According to BEEF-vdW, Fe2NiSn3 (Cmmm) has a D(E) averaged from about 0.2 eV below to about 0.2 eV above E_F of 0.687 states/eV per atom, a spin polarization P close to the Fermi level of -12.20 % and a largest single-site spin moment (m_max) of 1.777 Bohr magnetons.

According to optB88-vdW, Ru2LaSrGe2 (P4mm) (+4.5% shear, axes [100] and [001]) has a D(E) averaged from about 0.2 eV below to about 0.2 eV above E_F of 0.732 states/eV per atom.

According to LDA, VRu5 (Cmmm) has a D(E) averaged from about 0.2 eV below to about 0.2 eV above E_F of 1.099 states/eV per atom.

According to HISS+SOC, Ni4Re (I4/m) has a D(E) averaged from about 0.2 eV below to about 0.2 eV above E_F of 0.327 states/eV per atom.

According to r2SCAN, TaPt5 (P4/mmm) has a D(E) averaged from about 0.2 eV below to about 0.2 eV above E_F of 1.155 states/eV per atom.

According to r2SCAN, D019 Ir3W (P6_3/mmc) (+4.5% shear, axes [11-20] and [1-100]) has a D(E) averaged from about 0.2 eV below to about 0.2 eV above E_F of 0.532 states/eV per atom, a strain-induced change in total energy of 21.07 meV per atom and a stress in shear of 10.21 GPa.

At the r2SCAN level, Ni4Mn2NbTa (P4/mmm) (under uniaxial strain of -1% in the [001] direction) shows a D(E) averaged from about 0.2 eV below to about 0.2 eV above E_F of 0.677 states/eV per atom, a spin polarization P close to the Fermi level of -52.65 %, a largest single-site spin moment (m_max) of 3.077 Bohr magnetons, a strain-induced change in total energy of 0.842 meV per atom and a uniaxial stress σ (positive in tension) of -1.932 GPa.

According to r²SCAN+SOC, GaMn2Ti (Fm-3m) (remark: doubtful) has a D(E) averaged from about 0.2 eV below to about 0.2 eV above E_F of 0.694 states/eV per atom, a largest single-site spin moment (m_max) of 3.248 Bohr magnetons and a maximum on-site orbital magnetic moment (absolute value) of 0.014 Bohr magnetons.